Calculated properties

A Se-on-Mo antisite in 2H-MoSeS was studied in hybrid DFT (HSE06), where its (0/-1) CTL above the VBM equals 0.73 eV and its (0/-1) CTL below the CBM equals 0.63 eV. Within DD-RSH-CAM, interstitial H in erbium pyrogermanate (Er2Ge2O7) (remark: 4f levels left out) is found to have a (+1/-1) CTL above the VBM of 5.77 eV and a (+1/-1) CTL below the CBM of 1.78 eV. Within r2SCAN with HSE06 band edges, Zn on K's site in KZn4P3 (R-3m) is found to have a (+1/-1) CTL above the VBM of 0.78 eV and a (+1/-1) CTL below the CBM of 0.42 eV. C on As's site in MgZnSn2As4 (I-4) was studied in hybrid DFT (HSE06), where its (0/-1) CTL above the VBM equals 0.02 eV and its (0/-1) CTL below the CBM equals 0.95 eV.